Simulation summary

Calculations on CdZnS2 (space group P-4m2, no. 115) (+2% [110] uniaxial strain, lateral dimensions fixed) with GLLB-SC yield an electron effective mass of 0.19 m_e.
Calculations on Pb3CdSeTe3 (space group Amm2, no. 38) (+2.4% [010]/[100] shear strain) with GGA-PBEsol yield an electron effective mass of 0.21 m_e.
Calculations on W2Mo2S7Se (space group P3m1, no. 156) (-1% biaxial strain parallel to (0001)) with PBE+D3(BJ) yield an electron effective mass of 0.59 m_e.
Calculations on AlBN2 (space group P-4m2) (+2% biaxial strain in the (110) plane) with RPBE+D3 (remark: doubtful) yield an electron effective mass of 0.41 m_e.
With GGA-PBEsol, we obtain for orthorhombic La2Ti2O7 (space group Cmc2_1, no. 36) (+3% biaxial strain parallel to (001)) an electron effective mass of 1.19 m_e.
Calculations on Ge3Si3N8 (space group R3, no. 146) with GGA-PBEsol yield an electron effective mass of 0.36 m_e.
With SCAN, we obtain for Zn2Ge2AsP3 (space group C2, no. 5) (at 4.5 GPa) an electron effective mass of 0.36 m_e.
Calculations on Cs3PBr6 (space group Fm-3m) with GGA-PBE yield an electron effective mass of 0.55 m_e.
Calculations on SbI3 (space group P63) (-1.2% uniaxial strain along [11-20]) with GLLB-SC yield an electron effective mass of 0.49 m_e.
Calculations on W2Mo2SSe7 (space group Pm, no. 6) (+4.5% biaxial strain parallel to (001)) with r²SCAN+rVV10 yield an electron effective mass of 0.52 m_e.
Calculations on SnGeSe4 (space group I-4, no. 82) with WC (remark: doubtful: it relaxed to a cell whose proportions differ from the given one's by over 8%) yield an electron effective mass of 0.17 m_e.
With GGA-PBEsol, we obtain for Ga5AlP4As2 (space group P3m1, no. 156) an electron effective mass of 0.22 m_e.
With r²SCAN+D3(BJ), we obtain for SBr (space group Aea2, no. 41) an electron effective mass of 3.27 m_e.
With AM05, we obtain for ferroelectric LiNbO3 (space group R3c) (-3% uniaxial strain along [1-100]) (remark: doubtful) an electron effective mass of 1.22 m_e.
Calculations on fluorite MgF2 with rev-vdW-DF2 yield an electron effective mass of 0.50 m_e.
With GLLB-SC, we obtain for TiO2 (space group Fd-3m, no. 227) (-0.75% biaxial strain parallel to (110)) an electron effective mass of 1.15 m_e. Experimentally, unstrained TiO2 (anatase, I41/amd) has an electron mass of 1 m_e (smallest effective mass, slightly oxygen-deficient).